Simulation summary

Formula	Space group	Functional	Remark	Calculated energy band gap [eV]
ReLi₂Cl₆	#148	HSEsol	not the ground state	2.58